Calculated properties

According to PBEsol, tetragonal Ti5AlPb2(101) (I4/mcm) (thickness t = 11.6 Å) has an electronic DOS in a window of about ±0.2 eV centered on the Fermi energy of 1.298 states/eV per atom.
At the PBEsol level, trigonal SrPtIn (P31m) shows an electronic DOS in a window of about ±0.4 eV centered on the Fermi energy of 0.503 states/eV per atom.
At the HSE06 level, the Si_Ge defect in monoclinic TiGeN2O (Cc) (substituted fraction x = 1/6) shows a theoretical maximum gap around the Fermi energy of 3.961 eV and a theoretical ε(lowest unoccupied) − ε(highest occupied) of 3.961 eV.
According to PBEsol, the Hg_In defect (site 2 of 2) in rhombohedral CsYIn2Cl6 (R3) (substituted fraction x = 1/6) has a cell length a of 7.688 Å, a c of 19.89 Å, an average bond length at the dopant site (6 nearest neighbors) of 3.050 Å and an atomic volume change ΔΩ/Ω0 of -1.394 %.
According to PBEsol, BaCaNi2Si2 (P4mm) has an electronic DOS in a window of about ±0.4 eV centered on the Fermi energy of 0.723 states/eV per atom.
At the optPBE-vdW level, monoclinic Pd4Au3Sn2(100) (C2/m) (thickness t = 8.4 Å) shows a work function of 4.8 eV.
At the HSE06 level, tetragonal BaAgSF(100) (P4/nmm) (thickness t = 4.2 Å) shows a VBM depth below vacuum of 4.8 eV.
At the LDA level, the neutral V_Ge defect (site 3 of 3) in monoclinic Ge3Si2 (C2/c) (Ge-rich environment, 50 atoms per supercell) (remark: doubtful: it includes the strain energy of another functional's geometry) shows an E_form of 3.5 eV.
At the HSE06 level, the neutral V_Zr defect in tetragonal HfZrAu2Ge4 (P4mm) (32-atom supercell) shows an electronic DOS in a window of about ±0.4 eV centered on the Fermi energy of 0.354 states/eV per atom.
At the HSE06 level, MgLa2PtO6 (P21/c) shows a theoretical minimum direct band gap of 3.969 eV.
According to PBEsol+D3, orthorhombic BeZn2Te3(100) (Imm2) (thickness t = 6.3 Å) (remark: doubtful: it includes the strain energy of another functional's geometry) has a surface energy σ of 0.6 J/m^2.
At the SevenNet-l3i5 (machine-learned potential) level, trigonal Na3InCl6(0001) (thickness t = 6.2 Å) shows a surface energy σ of 0.1 J/m^2.
At the PBEsol level, trigonal Ba2SrFe3O9 (P-3m1) shows a volume of 11 Å3/atom.
At the vdW-DF level, the neutral S_Sn defect (site 1 of 4) in trigonal Sn4S3Se2Te3 (P3m1) (36-atom supercell) shows an electronic DOS in a window of about ±0.4 eV centered on the Fermi energy of 0.217 states/eV per atom.
At the DD-RSH-CAM level, the neutral B_i defect in monoclinic SrZnB2O5 (C2) (27-atom supercell) (remark: doubtful) shows a theoretical maximum gap around the Fermi energy of 3.547 eV.
According to MACE-MPA-0 (machine-learned potential), the neutral Vac_V defect in rhombohedral V3CoGaSe8 (R3m) (26-atom host supercell, chemical potentials taken from the elemental phases) has an E_form of 2.8 eV.
At the rVV10 level, a nanosheet of trigonal Nb3TeI7 (P3m1) (1 layer thick) (remark: doubtful) shows a CBM effective mass of 1.63 m0.
At the HSE06 level, tetragonal VHfTaC3 (I4mm) shows an electronic DOS in a window of about ±0.2 eV centered on the Fermi energy of 0.388 states/eV per atom.
At the HSE06 level, orthorhombic Sr2HgP2 (Cmc2_1) shows a formation energy from the elements of -0.9 eV/atom.
According to OFR2, the neutral N_i defect in rhombohedral Y3Rh2 (R-3) (30-atom supercell) has an electronic DOS in a window of about ±0.4 eV centered on the Fermi energy of 0.612 states/eV per atom.
According to PET-OMat-S (machine-learned potential), orthorhombic Ti4Ru3Ag (Fmmm) has a bulk modulus B0 of 177 GPa.
According to PBEsol, the Al_Ge defect in orthorhombic FeGaGe (Fddd) (substituted fraction x = 1/12) has an electronic DOS in a window of about ±0.4 eV centered on the Fermi energy of 0.507 states/eV per atom, a spin polarization P close to the Fermi level of -22.69 %, a cell spin magnetic moment of 12.07 Bohr magnetons and a maximum local spin moment of 1.159 Bohr magnetons.
At the BEEF-vdW level, the (110) surface of TaRu2In (Fm-3m) (8.9 Å film) (remark: doubtful) shows an electronic DOS in a window of about ±0.2 eV centered on the Fermi energy of 0.634 states/eV per atom.
According to r2SCAN, the Ge_Si defect (site 4 of 4) in monoclinic IrPt2PdSi4 (Pm) (25% Ge substitution) has a cell length a of 5.566 Å, a b lattice parameter of 3.585 Å, a c of 6.065 Å, an average bond length at the dopant site (8 nearest neighbors) of 2.632 Å and an atomic volume change ΔΩ/Ω0 of 2.348 %.
At the r2SCAN level, Sn2Ge5 (Cm) shows a cell length a of 7.286 Å, a b lattice parameter of 4.206 Å and a c of 24.16 Å.
According to LDA, a neutral Zr vacancy in Zr2VAl3 (R-3m) (24-atom cell, from the pure elements) (remark: doubtful) has an E_form of 3.1 eV.
According to r2SCAN, hexagonal VCo3(0001) (P6_3/mmc) (thickness t = 12.0 Å) (remark: doubtful) has a surface energy σ of 1.9 J/m^2.
According to LDA, monoclinic Mo5S6Se4 (Cm) has a theoretical maximum gap around the Fermi energy of 0.839 eV and a theoretical ε(lowest unoccupied) − ε(highest occupied) of 0.839 eV.
At the MS-B86bl level, Hg substituting for Al in La2Ni4AlP3 (P-4m2) (1 in 4) (remark: doubtful: it includes the strain energy of another functional's geometry) shows a substitution energy E_sub of 1.6 eV.
According to PET-OMat-S (machine-learned potential), the neutral V_Pt defect (site 2 of 4) in tetragonal Sc2TiPt9 (P4/mmm) (24-atom host supercell, chemical potentials taken from the elemental phases) has an E_form of 1.8 eV.
At the HSE06 level, a neutral Te vacancy (site 1 of 6) in Be2HgZn3Te6 (Cm) (36-atom cell) shows a theoretical maximum gap around the Fermi energy of 1.924 eV and a theoretical ε(lowest unoccupied) − ε(highest occupied) of 1.924 eV.
According to DD-r2SCANH, the Y_In defect in cubic In2Ge2O7 (substituted fraction x = 1/8) has a theoretical maximum gap around the Fermi energy of 4.290 eV and a theoretical ε(lowest unoccupied) − ε(highest occupied) of 4.290 eV. As measured, undoped In2Ge2O7 (C2/m) has a band gap of 4.43 eV.